Simulation summary

formula & symmetry & case & functional & result \\
\hline
cubic Zr$_3$TaNi$_2$ & Fd$\bar{3}$m, no. 227 & - & r2SCAN & bulk modulus B 141 GPa \\
rhombohedral InAl$_3$As$_4$ & R3m, no. 160 & - & r2SCAN+rVV10 & cell volume per atom 24.0 Å3/atom \\
tetragonal ZnSc$_8$Ti$_9$N$_{18}$ & P4/mmm, no. 123 & - & r2SCAN & bulk modulus B 250 GPa \\
monoclinic MnHg$_2$In$_4$Pb$_2$ & C2/m, no. 12 & - & r2SCAN & cell volume per atom 25.5 Å3/atom \\
tetragonal BeAl$_2$SiAs$_4$ & I$\bar{4}$, no. 82 & - & DD-RSH-CAM with spin-orbit coupling & theoretical energy gap 1.79 eV \\
orthorhombic Cr$_9$C$_7$N$_2$(110) surface & Immm, no. 71 & - & r2SCAN & E$_{surf}$ 1.27 J/m^2 \\
monoclinic Hg$_2$MoO$_4$ & P2$_1$/c, no. 14 & - & HSE06 & cell volume per atom 19.7 Å3/atom \\
ZnCr2O4 & Fd-3m & temperature: 300 & Boltzmann equation in PET-OMat, on a structure that the potential relaxed and DFT didn't & coherence fraction κ$_C$/κ$_L$ at 300 K (MLIP, BTE) 1.68 %; 4-phonon scattering normalised by total scattering for heat-transporting modes at 300 K (phonon Boltzmann equation, MLFF) 5.0 %; phonon mean free path at 50% cumulative lattice thermal conductivity at 300 K (BTE, machine-learning potential) 165.7 nm; lattice thermal conductivity along the a axis at 300 K from the Boltzmann transport equation with a machine learning interatomic potential 36.64 W m⁻¹ K⁻¹; κ$_L$ along b at 300 K (BTE, MLIP) 36.64 W m⁻¹ K⁻¹; MLIP-based BTE lattice thermal conductivity along c at 300 K 36.64 W m⁻¹ K⁻¹ \\